First-principles data

TiV3Mo4Pd4 (I4mm) | vdW-DF2 (remark: doubtful: it includes the strain energy of another functional's geometry) | energy relative to the composition-weighted average of VMoPd and TiMoPd in their P4/nmm forms -5.714 meV per atom